First-principles data

clean InSb(110) surface, reaction Zn(C2H5)2(g) → ZnC2H5* + C2H5* (dissociative adsorption; ZnC2H5 goes to the Sb atom and C2H5 to the In atom) at two bonded surface atoms (bare In and bare Sb), 1.80 nm² surface cell by RPBE//r²SCAN+rVV10 (remark: r2SCAN+rVV10 missed its lab check on barriers) → E_a (relative to the adsorbed state) 0.35 eV, E_TS relative to separated reactants 0.67 eV, energy barrier of the reverse step 0.62 eV, overall kinetic barrier (largest cumulative energy climb between any state and a later one) 0.67 eV
AlN(10-10) with NH2 on every surface Al and H on every surface N, one per atom, reaction N-H* + AlBr3 → N-AlBr2* + HBr (first ligand exchange), 0.93 nm² surface cell by ωB97M-V//r²SCAN+rVV10 (remark: r2SCAN+rVV10 missed its lab check on barriers) → activation barrier, largest rise from a minimum to a saddle 0.61 eV, reverse activation energy, taken as the largest rise from a minimum to a saddle point 0.66 eV
Si(100)-(2×1), with one H on each dimer atom, reaction Si-H* + Al(OMe)3 → Si-Al(OMe)2* + MeOH (ligand exchange on a hydrogen-ended surface), 1.18 nm² cell by HSE06-D3(BJ)//r²SCAN+rVV10 with a CCSD(T) cluster correction (remark: not checked against measurements) → forward barrier from the adsorbed state 1.13 eV, TS energy relative to isolated reactants 0.51 eV, E_a,rev (from adsorbed products) 1.11 eV, overall barrier E_b (biggest climb from any state to a downstream state, up to and including desorption) 1.21 eV
bare Si0.5Ge0.5(100) with buckled dimers (p(2×2)), etch step (*Ge)2(*SiF)GeF → the surface without it + GeF2(g) (GeF2 leaving, with its neighbour's F; once the site has reacted with 1 F2), 1.22 nm² surface cell by rev-vdW-DF2//r²SCAN+rVV10 (remark: r2SCAN+rVV10 missed its lab check on barriers; for the first to leave a perfect terrace; it's only for a move to another site; one random arrangement of the alloy; other bonds change too; the saddle covers only part of the step; the saddle may be that of another motion) → activation barrier 3.12 eV, ΔE‡_rev (from an intermediate) 0.73 eV, max(E_later − E_earlier) over all pairs of states on the reaction pathway, desorption included 3.87 eV
otherwise clean GaAs(110), reaction CH3* + H* → CH4(g) (recombinative desorption) at two bonded surface atoms (In-CH3 and As-H), 1.35 nm² cell by rev-vdW-DF2//r²SCAN+rVV10 (remark: r2SCAN+rVV10 missed its lab check on barriers; a higher saddle may lie on the way) → reaction barrier 1.48 eV, activation energy of the reverse reaction starting from the adsorbed products 2.12 eV
H-terminated GaN(0001) apart from the reaction site, reaction B(C2H5)3(g) + NH2* → NH(B(C2H5)2)* + C2H6(g) (exchange with a surface group; the two bonds swap partners) at a surface Ga atom, H coverage of 3/4 monolayer, adjacent Ga-H group, surface supercell of 1.05 nm² by RPBE//r²SCAN+rVV10 (remark: not checked against measurements; the surface rearranged as it relaxed) → activation energy from an intermediate 1.60 eV, E_TS relative to separated reactants 1.40 eV, activation energy of the reverse reaction starting from the adsorbed products 1.44 eV
amorphous SiO2 with 4.1 OH per nm², reaction O-H* + O-SnMe3* → (O)2SnMe2* + CH4 (later ligand exchange; following O-H* + SnMe4 → O-SnMe3* + CH4; the grafted Sn is bonded to one O of the surface), 1.45 nm² cell by r²SCAN+rVV10 (remark: this method missed its lab check on barriers; may be largely strain; one patch of a glass that a learned potential made) → energy barrier 1.35 eV, E_a,rev (from adsorbed products) 1.88 eV
hydroxylated wurtzite ZnO(0001) with 5.6 bridging OH per nm², etch step *Zn + *OH + HF(g) + H2O(g) → *Zn-F + H2O(g) + H2O(g) (HF turning OH into H2O, with H2O as the proton's relay), 1.08 nm² surface cell by rev-vdW-DF2//r²SCAN+rVV10 (remark: not checked against measurements; a higher saddle may lie on the way; other bonds change too; the polar slab has an unscreened field; the saddle covers only a later part of the step) → energy barrier measured from the path's initial state 0.33 eV, TS energy relative to isolated reactants -2.19 eV
otherwise clean Ge(001)-(2×1) surface, reaction H* + H* → H2(g) (recombinative desorption) at facing atoms of two dimer rows (Ge-H and Ge-H), 2.56 nm² surface cell by HSE06-D3(BJ)//r²SCAN+rVV10 (remark: r2SCAN+rVV10 missed its lab check on barriers) → reaction barrier 1.90 eV, activation energy of the reverse reaction starting from the adsorbed products 1.23 eV
GaAs (111)B (clean, 2x2 reconstruction), reaction GaCl3(g) → GaCl2* + Cl* (dissociative adsorption) at two atoms of one trimer (bare As and bare As), 1.66 nm² surface cell by rev-vdW-DF2//r²SCAN+rVV10 (remark: r2SCAN+rVV10 missed its lab check on barriers) → E_a (relative to the adsorbed state) 1.04 eV, E_TS relative to separated reactants 0.27 eV, energy barrier of the reverse step 0.62 eV
amorphous InGaZnO4 with 6.9 × 10¹⁴ OH groups/cm², reaction O-ZnCl* + H2O → O-Zn(OH)* + HCl (co-reactant's ligand exchange; following O-H* + ZnCl2 → O-ZnCl* + HCl; the grafted Zn is bonded to one O and one OH of the surface), 1.16 nm² supercell by rev-vdW-DF2//r²SCAN+rVV10 (remark: r2SCAN+rVV10 missed its lab check on barriers; a lower path may exist; no saddle was found; one patch of a glass that a learned potential made) → forward barrier from the adsorbed state 2.36 eV
amorphous Si:H at 10 at.% H concentration (cell composition H12Si108), reaction Si-H + NH3 → Si-NH2 + H2 of one molecule with one Si-H bond, for a typical Si–H bond of 1.5 Å, d(Si–H) = 1.50 Å and d(Si–Si) = 2.35, 2.36, 2.36 Å at the attacked Si, departing H coordinated to 1 Si by r²SCAN+rVV10 (remark: barely checked against measurements; a learned potential made the glass; probably about 0.2 eV too low, to judge by coupled cluster on molecules; the highest of 2 saddles) → reaction barrier measured from the molecule's most stable state beside the bond 0.37 eV
bare Ag(111), reaction H2 → H* + H* (dissociative adsorption), 1.15 nm² cell by RPBE//r²SCAN+rVV10 (remark: r2SCAN+rVV10 missed its lab check on barriers) → E_a (relative to the adsorbed state) 1.43 eV, E_TS relative to separated reactants 1.48 eV, energy barrier of the reverse step 0.50 eV, overall kinetic barrier (largest cumulative energy climb between any state and a later one) 1.48 eV
β-Si3N4(0001) (NH2: 6.0/nm², NH: 6.0/nm²), reaction N-H* + Nb(OEt)5 → N-Nb(OEt)4* + EtOH (first ligand exchange), 1.50 nm² supercell by HSE06-D3(BJ)//r²SCAN+rVV10 with a ωB97M-V cluster correction (remark: r2SCAN+rVV10 missed its lab check on barriers) → forward barrier from the adsorbed state 0.95 eV, TS energy relative to isolated reactants -0.46 eV, E_a,rev (from adsorbed products) 0.33 eV, overall barrier E_b (biggest climb from any state to a downstream state, up to and including desorption) 1.18 eV
otherwise clean germanium(001)-2×1 with one phosphorus atom bonded to the first atom as its dimer partner, reaction Cl* + H* → HCl(g) (recombinative desorption) at neighbouring atoms of two dimers in one row (Ge-Cl and Ge-H), 2.56 nm² surface cell by rev-vdW-DF2//r²SCAN+rVV10 (remark: r2SCAN+rVV10 missed its lab check on barriers) → reaction barrier 1.57 eV, activation energy of the reverse reaction starting from the adsorbed products 0.19 eV, max(E_j − E_i) over all states i and later states j of the reaction path, including the desorbed state 1.71 eV
GeO2 with an amorphous structure, reaction Ge-O + NH3 → Ge-NH2 + H-O of one molecule with one Ge-O bond, at the bond site of the lowest-energy saddle point identified by rev-vdW-DF2 on r²SCAN+rVV10 geometries (remark: barely checked against measurements; a learned potential made the glass; probably about 0.2 eV too low, to judge by coupled cluster on molecules; not counting bonds whose product is barely a minimum) → reaction barrier measured from the molecule's most stable state beside the bond 0.51 eV